Simulation summary

[HSE06] La4InSbSe2 (P2/m, No. 10): volume = 31.7 Å³ per atom